Computed values

Within DFT-PBE, hcp zinc is found to have a lattice parameter a of 2.627 Å, a unit-cell parameter c of 5.089 Å, a volumetric mass density of 7.141 g/cc, a mean nearest-neighbour (NN) spacing of 2.627 Å and a shortest interatomic distance of 2.627 Å. Measurements on it find a = 2.665, c = 4.946 Å (hexagonal) and a density of 7130 kg/m³ (293 K).
A sheet of ordered GaSe₀.₅S₀.₅ was studied in DFT-HSE06 (remark: doubtful), where its electron affinity (EA) equals 3.3 eV.
Within DFT-PBE, a (11-20) film of potassium yttrium tetrafluoride (thickness ≈ 8 Å, indices referred to the ordered cell) is found to have a lattice parameter a of 6.973 Å, a lattice parameter b of 7.415 Å, a mean nearest-neighbour (NN) spacing of 2.263 Å and a thickness t measured between outermost atomic centres of 6.459 Å.
BaTe₂S (P4̄2₁m, no. 113) was studied in SevenNet-0 (machine-learned potential), where its highest phonon frequency at q = 0 for the cell used in the calculation equals 257.4 cm⁻¹.
Within DFT-PBEsol, RhCoPtAl₃ (Immm, no. 71) is found to have a volumetric mass density of 9.294 g/cc, a mean nearest-neighbour (NN) spacing of 2.525 Å and a mean bond length at the Pt site for 14-fold coordination of 2.762 Å.
a beta-pentalithium aluminate(010) slab (6.4 Å thin film) was studied in TPSS, where its computed bandgap equals 3.3 eV.
A Mo substitutional on Nb in HfNbC₂ (R3̄m, no. 166) (1-in-7 replacement) was studied in DFT-r2SCAN, where its energy of substitution equals 1.5 eV.
a bcc tungsten(110) slab (11.3 Å thin film) was studied in DFT-PBE, where its N(E) within ~0.2 eV of EF equals 0.718 states/eV per atom.
A neutral vacancy on the Al sublattice (site 5 of 5) in In₂GaAl₅N₈ (P3m1, no. 156) (48-atom cell, μi = μi(pure element)) was studied in DFT-PBE, where its E_f equals 8.4 eV.
Cd2SeTe (P3m1) was studied in DFT-PBEsol, where its mean atomic volume equals 31 Å³/atom.
A C substitutional on Ge in ordered Si₀.₇₅Ge₀.₂₅ (Imm2, no. 44) (1-in-8 replacement) was studied in DFT-r2SCAN, where its energy of substitution equals 1.8 eV.
Cl substituting for S (site 5 of 5) in VSn4S5Se5 (Cm) (10% Cl) was studied in PBE+D3(BJ), where its computed HOMO-LUMO gap equals 0.077 eV.
The (001) surface of CaCl2-type CaBr2 (Pnnm) (8.6 Å film) was studied in DFT-HSE06, where its computed smallest direct gap equals 5.692 eV.
Within DFT-PBE, CoPtAl₂ (P4/mmm, no. 123) is found to have a mean atomic volume of 13 Å³/atom.
Within rev-vdW-DF2, a sheet of 2H-WTe2 (P63/mmc) (3 layers) is found to have a mean nearest-neighbour (NN) spacing of 2.742 Å, a thickness t measured between outermost atomic centres of 17.78 Å and an average spacing between neighboring layers of 7.069 Å.
Al₃P₂As (Imm2, no. 44) was studied in DFT (LDA), where its directionally averaged hole effective mass (harmonic mean) equals 0.308 m0, its Voigt–Reuss–Hill shear modulus equals 44.88 GPa and its polycrystalline Young's modulus (Hill) equals 114.4 GPa.